Calculated properties

Calculations on Hf4CN3 in P-3m1 with DFT (r2SCAN) yield a net spin moment of 0.00 Bohr magnetons per atom. With DFT (r2SCAN), we obtain for BaWO3F2 in Pm a net spin moment of 0.00 Bohr magnetons per atom. With DFT (r2SCAN), we obtain for SrNdGaGeO6 in P-1 (remark: 4f moments left out) a net spin moment of 0.00 Bohr magnetons per atom. With DFT (r2SCAN), we obtain for Mg15Ti2O14NF4 in P2/m a net spin moment of 0.00 Bohr magnetons per atom. With DFT (r2SCAN), we obtain for MgAl2S4 (magnesium thioaluminate) in I-4 a net spin moment of 0.00 Bohr magnetons per atom. Calculations on Ni2O3 (nickelic oxide) in Fddd with r2SCAN+U yield a net spin moment of 0.00 Bohr magnetons per atom. With r2SCAN+rVV10, we obtain for ScPd2Au in P4/mmm a net spin moment of 0.00 Bohr magnetons per atom. With r2SCAN+rVV10, we obtain for Lu2O2Se (lutetium oxyselenide) in P-3m1 a net spin moment of 0.00 Bohr magnetons per atom. With DFT (r2SCAN), we obtain for Y4Mg3In14Sn3N24 in Cm a net spin moment of 0.00 Bohr magnetons per atom. With r2SCAN+rVV10, we obtain for Cs2TeI6 (cesium hexaiodotellurate(IV)) in Fm-3m a net spin moment of 0.00 Bohr magnetons per atom. Calculations on Tl2HgSnS4 in I-42m with DFT (r2SCAN) yield a net spin moment of 0.00 Bohr magnetons per atom. With r2SCAN+rVV10, we obtain for CuCd2GaTe4 in I-4 a net spin moment of 0.00 Bohr magnetons per atom. Calculations on RaLa2ZnTe5 in I4/mcm with DFT (r2SCAN) yield a net spin moment of 0.00 Bohr magnetons per atom. Calculations on RhIrO4 in P-421m with DFT (r2SCAN) yield a net spin moment of 0.00 Bohr magnetons per atom. Calculations on Li3Rh2Ge in P-3m1 with DFT (r2SCAN) yield a net spin moment of 0.00 Bohr magnetons per atom. With DFT (r2SCAN), we obtain for Ca4LaO5 in I4/m a net spin moment of 0.00 Bohr magnetons per atom. Calculations on TlPb2LaSnSe5 in R3m with DFT (r2SCAN) yield a net spin moment of 0.00 Bohr magnetons per atom. With DFT-PBEsol, we obtain for Mg3Ni20B6 in Fm-3m a net spin moment of 0.00 Bohr magnetons per atom. Calculations on fluorite-type platinum dialuminide with DFT (r2SCAN) yield a net spin moment of 0.00 Bohr magnetons per atom. With DFT (r2SCAN), we obtain for TmCoH3 in Cmcm (remark: 4f moments left out) a net spin moment of 0.00 Bohr magnetons per atom. With r2SCAN+rVV10, we obtain for MgGaSbSe in Pmn21 a net spin moment of 0.00 Bohr magnetons per atom. With DFT (r2SCAN), we obtain for sternbergite (AgFe2S3) in Cmce a net spin moment of 0.00 Bohr magnetons per atom. With DFT (r2SCAN), we obtain for ThMgAsN in P3m1 a net spin moment of 0.00 Bohr magnetons per atom. With DFT-PBEsol, we obtain for Mo2Si in P6222 a net spin moment of 0.00 Bohr magnetons per atom.